Computed values

HISS run on Hf4GaGeC2 [P-6m2], (11-20) surface, 4.9 Å film finished: work function = 3.38 eV
MS0 run on Pd2 Sn1 Ti2(10-11) surface [R-3m], slab thickness = 11.1 Å finished: work function = 3.91 eV
optB86b-vdW run on Sb3 Se4 [R-3m], nanosheet, 2-layer-thick film finished: work function = 4.66 eV
DFT (r2SCAN) run on Bi2 Ti1(101) surface [I4/mcm], slab thickness = 6.7 Å finished: work function = 4.19 eV
DFT-PBEsol run on Au2 Pd1 Sn6, (100)-oriented film, thickness: approx. 10 Å, indexing: ordered cell, substitution: Pb for outermost Sn finished: work function = 4.19 eV
rMS-RPBEl run on LiZrRhPb [F-43m], (110) surface, 13.7 Å film finished: work function = 3.00 eV
DFT (r2SCAN) run on Co4 Ir3 Pt1(110) surface [P4mm], slab thickness = 9.3 Å finished: work function = 5.13 eV
vdW-DF3-opt2 run on Cu2 Hf1(11-20) surface [P6/mmm], slab thickness = 12.7 Å finished: work function = 4.54 eV
r2SCAN+rVV10 run on Pt3 V1(001) surface [P21/m], slab thickness = 8.9 Å (remark: doubtful) finished: work function = 5.38 eV
rSCAN run on Hf4 S1 Se9 Ti1, neutral missing Hf atom (site 1 of 4) in a sheet, 30-site supercell (remark: doubtful) finished: work function = 6.11 eV
hybrid DFT (HSE06) run on Fe1 Zn2(001) surface [I41/amd], slab thickness = 10.9 Å (remark: doubtful) finished: work function = 4.27 eV
rMS-RPBEl run on IrAuSn4, (101) film, about 11 Å thick ({111} on the underlying cubic axes), with Pb for the outermost Sn finished: work function = 3.60 eV
hybrid DFT (HSE06) run on Al4 Cr1, (101)-oriented film, thickness ≈ 12 Å, indexed as {215} in the underlying tetragonal cell, Ga substituted for the outermost Al (remark: doubtful) finished: work function = 4.25 eV
MS1 run on In1 N1 Sc2(001) surface [Cmcm], slab thickness = 6.7 Å finished: work function = 3.31 eV
DFT-PBEsol run on L12 Ni3Fe [Pm-3m], (311) surface, 4.2 Å film finished: work function = 4.81 eV
optB88-vdW run on Al3 Pt2 Rh1(110) surface [P4/mmm], slab thickness = 8.2 Å finished: work function = 4.84 eV